First-principles data

formula; symmetry; system; functional; remark; enthalpy of formation [eV per atom]; experiment
ordered PdNiGe₀.₅Si₁.₅; Pm; -; DFT-PBEsol; -; -0.54; -
Zr₂TiN₃; Immm; -; TPSS; doubtful: it includes the strain energy of another functional's geometry; -1.79; -
pyrochlore Er₂V₂O₇; -; -; PBE+U; -; -3.26; -
HfMoTi₂O₈; Pmmm; -; DFT (r2SCAN); -; -3.11; -
ordered W₀.₅Mo₀.₅S₂; R3m; -; optB88-vdW; -; -1.18; -
ordered Ba₀.₅Sr₀.₅Ti₀.₅Zr₀.₅O₃; F-43m; -; DFT-PBE; doubtful: it includes the strain energy of another functional's geometry; -3.17; -
In₄B₂As₃Sb₃; C2; -; DFT (r2SCAN); -; -0.02; -
ThRh₂; Fd-3m; -; SevenNet-0 (machine-learned potential); -; -0.85; -
Ga₆BSi₂; P-62m; -; DFT-PBEsol; doubtful: it includes the strain energy of another functional's geometry; 0.30; -
PbSnSSe; C2; -; DFT-PBEsol; -; -0.50; -
TiWS₂Se₂; -; ultrathin sheet; DFT-PBEsol; -; -0.84; -
Sr₄Sn₃; I-43d; -; DFT-PBE; -; -0.46; -
TiO₂; P6₂22; -; DFT (r2SCAN); -; -3.22; TiO2 (phase not stated): formation enthalpy = -218 kcal/mol (298 K)
ordered Ta₀.₂Nb₀.₈N; Cm; -; DFT-PBEsol; -; -1.38; -
YAlO₃; Imma; -; DFT-PBE; -; -3.28; YAlO3 (perovskite, Pnma): formation enthalpy = -1813.4 kJ/mol (298 K)
FePtNi₂; R-3m; -; r²SCAN+rVV10; doubtful: it includes the strain energy of another functional's geometry; -0.03; -
ordered Ta₀.₇₅Nb₀.₂₅NO; Cm; -; DFT (r2SCAN); -; -2.13; -
ordered W₀.₇₅Mo₀.₂₅B₂; P3m1; -; SevenNet-l3i5 (machine-learned potential); -; -0.38; -
PbNiHfO₄; I4mm; -; rVV10; -; -1.95; -
Zn₃SSe₂; I-4m2; -; optB88-vdW; -; -0.79; -
VNb₂TaC₄; R3m; -; DFT-PBE; -; -0.57; -
ordered Sn₀.₅Ge₀.₅Sb₂Te₄; P2/m; -; PET-OMat-S (machine-learned potential); -; -0.02; -
NaAuSe; P4/nmm; -; WC; -; -0.46; -
MoAg; Cmmm; -; PET-OMat-S (machine-learned potential); doubtful: it relaxed to a cell whose proportions differ from the given one's by over 8%; 0.50; -
InOCl; -; ultrathin sheet; DFT (r2SCAN); doubtful: it includes the strain energy of another functional's geometry; -1.65; -
ordered PbSn₀.₅Ge₀.₅S₃; Amm2; -; DFT (r2SCAN); doubtful: it includes the strain energy of another functional's geometry; -0.48; -
PbSi₂C₂Sn; P3m1; -; DFT (r2SCAN); doubtful: it includes the strain energy of another functional's geometry; 0.56; -
Eu₂Cd₆Al₃; R-3c; -; PBE+U; -; -0.21; -
TaWGeSi₃; Amm2; -; PET-OMAD-S (machine-learned potential); -; -0.36; -
Na₂Mg₅Sn₃; I4/mmm; -; rSCAN; doubtful: it includes the strain energy of another functional's geometry; -0.21; -
FeCoPt₂; F-43m; -; DFT (r2SCAN); -; -0.08; -
TaWS₄; P-6m2; -; DFT-PBE; doubtful: it includes the strain energy of another functional's geometry; -1.00; -